Simulation summary

Compound	System	Functional	Remark	Result
bare Ge(111), with adatoms and rest atoms (2×2)	etch step CH3Cl(g) → CH3 (on 1 Ge) + Cl (on 1 Ge) (CH3Cl breaking its C-Cl bond), cell area 1.66 nm²	rev-vdW-DF2//r²SCAN+rVV10	not checked against measurements	activation barrier (from the adsorbed state) 0.72 eV; transition-state energy (relative to the separated reactants) 0.37 eV; reverse barrier 2.09 eV; overall barrier (largest rise from any state to a later one) 0.72 eV
unmodified anatase TiO2(001)	etch step *TiF2 + HF(g) → *TiF2-F + H (on 1 F) (HF splitting its H-F bond; once the site has reacted with 2 HF), 1.28 nm² supercell	RPBE//r²SCAN+rVV10	not checked against measurements; a barrierless path may exist; a higher saddle may lie on the way; a lower path may exist; the saddle may be that of another motion; the surface is metastable, as it has a lower form	activation barrier (from the adsorbed state) 0.80 eV; transition-state energy (relative to the separated reactants) 0.53 eV
hydroxylated α-cristobalite SiO2(101) (single silanols, 4.9 OH/nm²)	reaction B-O-H* + Ti(OMe)4 → B-O-Ti(OMe)3* + MeOH (next cycle's ligand exchange; following O-H* + BCl3 → O-BCl2* + HCl and then O-BCl2* + H2O → O-BCl(OH)* + HCl and then O-BCl(OH)* + H2O → O-B(OH)2* + HCl; the grafted B is bonded to one O of the surface), cell area 1.63 nm²	RPBE//r²SCAN+rVV10	r2SCAN+rVV10 missed its lab check on barriers	activation barrier (from the adsorbed state) 0.78 eV; transition-state energy (relative to the separated reactants) 1.02 eV; reverse barrier (from the adsorbed products) 0.44 eV; overall barrier (largest rise from any state to a later one, desorption included) 1.02 eV
hydroxylated α-Al2O3 substrate, (0001) face, bridging OH site density 15.3 nm⁻²	reaction O-AlH2(NEtMe2)* + H2O → O-AlH(OH)(NEtMe2)* + H2 (co-reactant's ligand exchange; following O-H* + AlH3(NEtMe2) → O-AlH2(NEtMe2)* + H2; the grafted Al is bonded to one O and one OH of the surface), 1.37 nm² supercell	r²SCAN+rVV10	this method missed its lab check on barriers; other bonds change too	activation barrier (from the adsorbed state) 0.59 eV; transition-state energy (relative to the separated reactants) -0.11 eV; reverse barrier (from the adsorbed products) 1.32 eV
β-Si3N4(0001) with 6.0 NH2 and 6.0 NH per nm²	reaction N-H* + Si3H8 → N-SiH2(SiH3)* + SiH4 (first ligand exchange), 1.50 nm² cell	rev-vdW-DF2//r²SCAN+rVV10	r2SCAN+rVV10 missed its lab check on barriers; a higher saddle may lie on the way; the saddle covers only part of the step	activation barrier (from the adsorbed state) 1.15 eV; transition-state energy (relative to the separated reactants) 0.72 eV; reverse barrier (from the adsorbed products) 1.53 eV; overall barrier (largest rise from any state to a later one, desorption included) 1.15 eV
Si(110), with one H on each top Si atom	etch step (*Si)(*SiH)2Si• + HBr(g) → (*Si)(*SiH)2SiBr + H(g) (the dangling bond taking Br from HBr), 1.25 nm² cell	RPBE//r²SCAN+rVV10	r2SCAN+rVV10 missed its lab check on barriers; a lower path may exist; no saddle was found; semilocal DFT tends to lower or remove radicals' barriers	activation barrier (from the adsorbed state) 0.71 eV
(110) surface of MgF2	ligand transfer F* + B(CH3)3 → CH3* + BF(CH3)2, which hands CH3 to a top Mg atom (originally bonded to 5 F), 1.58 nm² supercell	r²SCAN+rVV10	this method missed its lab check on barriers; a lower path may exist	activation barrier (from the adsorbed state) 2.21 eV; transition-state energy (relative to the separated reactants) 1.39 eV; reverse barrier (from the adsorbed products) 0.17 eV
H/Si0.5Ge0.5(100)-(2×1) at a coverage of one H on each dimer atom	etch step (*Ge)(*Si)(*SiH)GeH + HF(g) → (*Ge)(*Si)GeHF + *SiH2 (HF breaking the Ge-Si dimer bond), reacting Ge (pre-reaction bonds Ge–H 1.54, Ge–Si 2.40/2.46, Ge–Ge 2.44 Å), 2.46 Å bond broken, 1.22 nm² slab cell	r²SCAN+rVV10	this method missed its lab check on barriers; one random arrangement of the alloy	activation barrier (from the adsorbed state) 1.57 eV; transition-state energy (relative to the separated reactants) 1.33 eV; reverse barrier 1.81 eV; overall barrier (largest rise from any state to a later one) 1.57 eV
bare InP(110)	etch step HF(g) → F (on 1 In) + H (on 1 P) (HF splitting its H-F bond, starting over In and P), 1.47 nm² cell	rev-vdW-DF2//r²SCAN+rVV10	not checked against measurements	activation barrier (from the adsorbed state) 0.21 eV; transition-state energy (relative to the separated reactants) -0.37 eV; reverse barrier 0.30 eV
Al3O3N in the amorphous state	reaction Al-N + H2 → Al-H + H-N of one molecule with one Al-N bond, at the bond giving the lowest saddle point located	rev-vdW-DF2 on r²SCAN+rVV10 geometries	barely checked against measurements; a learned potential made the glass; probably about 0.2 eV too low, to judge by coupled cluster on molecules; the search is unsure in glasses with a metal	activation barrier (from the molecule's lowest state beside the bond) 0.58 eV
bare monoclinic HfO2(-111)	reaction Ta(NMe2)5 → Ta(NMe2)4* + NMe2* (dissociative adsorption), 1.31 nm² supercell	r²SCAN+rVV10	this method missed its lab check on barriers; a higher saddle may lie on the way; a lower path may exist	activation barrier (from the adsorbed state) 1.46 eV; transition-state energy (relative to the separated reactants) -0.84 eV; reverse barrier 1.33 eV; overall barrier (largest rise from any state to a later one) 1.46 eV